Calculated properties

Task: estimate the r2SCAN0 result for tetragonal Ba₂Cu₂O₂S₂Zn (I4/mmm, #139).
Answer: calculated min. direct gap 2.996 eV

In the lab, unstrained GeO2 (rutile, P42/mnm) shows a band gap of 4.68 eV.
Q: What does HSE give for alpha-cristobalite germanium oxide (under +2.4% shear between [100] and [001])?
A: The calculated min. direct gap is 5.539 eV, the orientationally averaged effective hole mass (harmonic average) is 2.838 m_0, the strain energy per atom is 1.338 meV atom⁻¹ and the shear stress component is 1.145 GPa.

Q: What does HSE give for K2Au2ZrTe4 (C222)?
A: The calculated min. direct gap is 1.521 eV and the median optical transition energy E_med is 4.280 eV.

Q: What does DD-r2SCANH give for rhombohedral AlH₆Lu (R3̄m, #166) (external pressure of 6 GPa)?
A: The calculated min. direct gap is 4.031 eV.

Task: estimate the HSE result for LuBiC3N6 (R3) (+1% biaxial strain in the (0001) plane).
Answer: calculated min. direct gap 4.066 eV, strain energy per atom 0.605 meV atom⁻¹ and direction-averaged in-plane stress σip (positive for tension) 0.813 GPa

Task: estimate the GLLB-SC result for trigonal Mo₂SSe₃ (P3m1, #156) ((0001) biaxial strain, ε = +3%).
Answer: calculated min. direct gap 0.932 eV

Measurements on unstrained Y2S3 (monoclinic, P21/m) find a band gap of 2.58 eV.
Q: What does HSE give for orthorhombic yttrium sesquisulfide (Fddd, #70) ((001) biaxial strain, ε = -2%)?
A: The calculated min. direct gap is 2.631 eV.

Q: What does GW (G0W0@PBE) give for Ba2SnTiO6 (Fm-3m) (-1.5% uniaxial strain along [110])?
A: The calculated min. direct gap is 4.876 eV.

Q: What does HSE06+D3 give for monoclinic C₃H₉ClSn (P2₁/m, #11) (external pressure of 1 GPa)?
A: The calculated min. direct gap is 6.184 eV.

Q: What does HSE give for monoclinic GaN₆Sc₅ (C2/m, #12) ((001) in-plane biaxial strain of +3%, no out-of-plane cell relaxation)?
A: The calculated min. direct gap is 2.408 eV, the orientationally averaged effective hole mass (harmonic average) is 0.411 m_0 and the direction-averaged in-plane stress σip (positive for tension) is 14.64 GPa.

Task: estimate the HSE result for rhombohedral As₇B₆Sc (R3, #146) (cell parameters taken from AlB₆As₇).
Answer: calculated min. direct gap 2.328 eV

Q: What does evGW0@PBEsol give for monoclinic Mo₃S₄Se₂ (Cm, #8)?
A: The calculated min. direct gap is 1.737 eV.

Task: estimate the DD-PBE0 result for orthorhombic Cd₃HgS₄ (Amm2, #38) ((010) biaxial strain, ε = +0.75%).
Answer: calculated min. direct gap 1.600 eV and median optical transition energy E_med 6.171 eV

Q: What does HSE06@PBE give for CsSnF3 (R3c) (on the lattice of CsPbF3)?
A: The calculated min. direct gap is 4.370 eV.

Task: estimate the GW (G0W0@PBE) result for AgAuCl4 (C2/m) (+1.5% uniaxial strain along [001]).
Answer: calculated min. direct gap 2.852 eV

Q: What does HSE give for rhombohedral AgC₂KN₂ (R3̄m, #166)?
A: The calculated min. direct gap is 4.724 eV and the median optical transition energy E_med is 10.07 eV.